* Bi2O2Se in I4/mmm, substitutional N on the O site (NO), 1 of 10 replaced: DFT-PBEsol largest local spin magnetic moment μ_spin 0.174 μ_B
* wurtzite ZnSe in P63mc, (10-10) surface, 3.4 Å film: HSE06@PBE calculated Eg^dir 3.332 eV; vs measured: bulk ZnSe (wurtzite, P63mc): band gap 2.8 eV (0 K, direct)
* NbWSn2S8 in Cm, sheet, 1 layer: PBE+D3(BJ) cleavage energy Ecl 0.44 J m⁻²
* Sr2TiO4 in Fmmm, neutral Ti vacancy, under -2% of biaxial strain in the (110) plane (on the ordered crystal's own axes), 35-atom cell, from the pure elements: PET-OMat-S (machine-learned potential) energy of formation 14.21 eV
* CdO in Fm-3m, (110)-oriented surface, slab thickness = 5.0 Å: DFT (r2SCAN) specific surface energy 1.56 J m⁻²; vs measured: CdO (Fm-3m): mean surface energy 0.5 J/m² (rough surface enthalpy from heat of dissolution of powder, heat of solution calorimetry)
* Zn3Pb in Pm-3m: RPBE density of states N(E) averaged over approximately EF ± 0.4 eV 0.406 states/eV per atom, shear modulus (VRH average) 13.23 GPa, Hill Young's modulus EH 36.59 GPa, Poisson's ratio (Hill) 0.383, longitudinal wave speed cL in a polycrystal 2.902 km/s, transverse sound velocity vt of the polycrystalline aggregate 1.263 km/s
* ordered Ga0.5Al0.5N in P3m1, (11-20)-oriented surface, slab thickness = 9.5 Å: DFT-PBE calculated band gap 2.22 eV
* MnFeNi6 in P4/mmm: DFT-PBE average volume per atom 11.3 Å³ per atom